Computed values

With hybrid DFT (HSE06), we obtain for neutral antisite phosphorus on the gold sublattice in La$_2$Pd$_3$AuP$_4$ (P$\bar{4}$m2) (40-atom supercell, elemental reference states) (remark: doubtful: it includes the strain energy of another functional's geometry) a formation energy of 1.21 eV.
With vdW-DF3-opt1, we obtain for a (101)-oriented MoCuAl$_4$ surface (P4/mmm) (16.9 Å thick film) a work function of 4.47 eV.
With DFT (r2SCAN), we obtain for HfZrNb$_2$Si$_2$ (I4mm) a density of states within about 0.2 eV of the Fermi level of 0.448 states/eV per atom.
Calculations on neutral antisite niobium on the rhodium sublattice in NbRhSi (Pnma) (24-atom simulation cell) with hybrid DFT (HSE06) yield a density of states within about 0.4 eV of the Fermi level of 0.346 states/eV per atom.
With PET-OMat-S (machine-learned potential), we obtain for Zr$_3$Fe$_2$Ir (P4/mmm) a formation energy of -0.43 eV/atom.
With hybrid DFT (HSE06), we obtain for Co$_3$IrPt$_4$Si$_4$ (I$\bar{4}$2m) (remark: doubtful: it includes the strain energy of another functional's geometry) a formation energy of -0.49 eV/atom.
With DFT (r2SCAN), we obtain for Ca$_2$H$_3$Cl (P$\bar{3}$m1) a shear modulus (Hill average) of 31.05 GPa, a Young's modulus (Hill average) of 76.62 GPa, an elastic constant C11 of 95.36 GPa, an elastic constant C12 of 39.37 GPa, an elastic constant C13 of 18.86 GPa and an elastic constant C33 of 89.57 GPa.
With HSEsol, we obtain for a (11$\bar{2}$0)-oriented MgV$_4$GaC$_2$ surface (P$\bar{6}$m2) (7.3 Å thick film) (remark: doubtful: it includes the strain energy of another functional's geometry) a surface energy of 2.81 J/m2.
Calculations on ScZr2Co (Pnma) with DFT-PBEsol yield a density of states within about 0.4 eV of the Fermi level of 1.118 states/eV per atom, a shear modulus (Hill average) of 31.48 GPa, a Young's modulus (Hill average) of 85.30 GPa, a Poisson's ratio (Hill average) of 0.355, a longitudinal speed of sound in a polycrystal of 4.785 km/s and a transverse speed of sound in a polycrystal of 2.269 km/s.
With DFT (r2SCAN), we obtain for the (010) surface of HfAu5 (Cmmm) (12.0 Å film) a work function of 4.96 eV.
Calculations on a (0001) film of Fe2Co3 (about 10 Å thick ({111} on the underlying cubic axes), with Ru for the outermost Fe) with DFT (r2SCAN) yield a net magnetic moment of 1.14 μB/atom.
With MACE-MPA-0 (machine-learned potential), we obtain for BaYbLuNiO5 (Imm2) a volume of 13.3 Å³/atom.
With DFT-PBEsol, we obtain for MnPt$_8$ (I4/mmm) a lattice constant a of 8.265 Å, a lattice constant c of 3.892 Å, a density of 20.19 g/cm³, a mean distance to the nearest neighbour of 2.712 Å and a mean distance from Pt to its 12 nearest neighbours of 2.758 Å.
With DFT (r2SCAN), we obtain for FePd$_6$Zn$_5$ (C2/m) a density of states within about 0.4 eV of the Fermi level of 0.347 states/eV per atom, a spin polarisation near the Fermi level of -33.42 % and a largest spin moment on one atom of 3.392 μB.
With r2SCAN+SOC, we obtain for substitutional indium on the silicon site in Ta$_2$Si (I4/mcm) (substituted fraction x = 1/8) a density of states within about 0.4 eV of the Fermi level of 0.506 states/eV per atom.
With optB86b-vdW, we obtain for a (100)-oriented BaAg$_2$GeS$_4$ surface (I222) (10.0 Å thick film) (remark: doubtful: a label or description may not fit the structure that was computed) a calculated smallest direct gap of 1.138 eV.
With DFT-PBEsol, we obtain for Y$_2$Pt$_4$Ga$_3$Si (P$\bar{4}$m2) a density of states within about 0.4 eV of the Fermi level of 0.441 states/eV per atom.
Calculations on HfZrC (P3m1) with v2-sregTM yield a density of states within about 0.2 eV of the Fermi level of 0.675 states/eV per atom and a mean Fermi velocity of 3.086 10⁵ m/s.
With DFT (LDA), we obtain for substitutional manganese on the ruthenium site in Zr$_3$RuRh$_2$ (P4/mmm) (substituted fraction x = 1/4) (remark: doubtful: it includes the strain energy of another functional's geometry) a substitution energy of 0.84 eV.
Calculations on W$_2$Ir$_3$Co$_3$ (Amm2) with DFT (r2SCAN) yield a lattice constant a of 4.285 Å, a lattice constant b of 5.385 Å and a lattice constant c of 9.166 Å.
Calculations on a neutral gold vacancy defect (10-fold site) in Au$_4$Ag$_7$ (P$\bar{6}$m2) (33-atom cell, Au-rich growth conditions) with PET-OMat-S (machine-learned potential) yield a formation energy of 0.78 eV.
Calculations on substitutional palladium on the nickel site in FePtNi$_2$ (P4/mmm) (substituted fraction x = 1/16) with DFT (r2SCAN) (remark: doubtful: it includes the strain energy of another functional's geometry) yield a substitution energy of 0.23 eV.
With SevenNet-l3i5 (machine-learned potential), we obtain for a (110)-oriented TiNi$_2$Sn surface (Fm$\bar{3}$m) (6.4 Å thick film) a surface energy of 1.20 J/m2.
With rVV10, we obtain for neutral antisite manganese on the strontium sublattice in SrB$_2$MnO$_6$ (R$\bar{3}$) (40-atom simulation cell) a net spin moment of the cell of 17 μB and a largest spin moment on one atom of 4.532 μB.
Calculations on a neutral oxygen vacancy defect (next to 2 Sb) in Ba$_3$YSb$_2$O$_9$ (P$\bar{3}$m1) (30-atom simulation cell) with DFT-PBEsol yield a density of states within about 0.4 eV of the Fermi level of 0.079 states/eV per atom.
With DFT-PBEsol, we obtain for a (100) film of Pd8Au3 (about 8 Å thick ({510} on the underlying cubic axes), with Pt for the outermost Pd) a work function of 5.34 eV.
With rSCAN, we obtain for substitutional tin on the aluminum site (site 4 of 5) in ordered In$_{0.375}$Al$_{0.625}$N (Cm) (substituted fraction x = 1/10) (remark: doubtful) a net spin moment of the cell of 0.333 μB and a largest spin moment on one atom of 0.048 μB.
Calculations on TiCuAl$_6$ (P4/mmm) with hybrid DFT (HSE06) yield a density of states within about 0.4 eV of the Fermi level of 0.411 states/eV per atom.
With hybrid DFT (HSE06), we obtain for a neutral tellurium vacancy defect (next to 3 Cd and 1 Zn) in Cd$_2$HgZnTe$_4$ (Pm) (32-atom supercell, elemental reference states) (remark: doubtful: it includes the strain energy of another functional's geometry) a formation energy of 2.79 eV.
Calculations on substitutional palladium on the cobalt site in Co$_2$B (I4/mcm) (substituted fraction x = 1/16) with DFT-PBEsol yield a lattice constant a of 4.939 Å, a lattice constant c of 4.230 Å, a mean distance from the doped site to its 15 nearest neighbours of 2.503 Å and a change in volume per atom of 2.620 %.
Calculations on an isolated sheet of Pt$_3$TeSe$_5$ (R3) (N = 2 layers) with rVV10 (remark: doubtful) yield an electron affinity of 4.99 eV.
With HSEsol, we obtain for a (100)-oriented MgTe surface (P4$_2$/mnm) (7.8 Å thick film) (remark: doubtful: it includes the strain energy of another functional's geometry) a surface energy of 0.09 J/m2.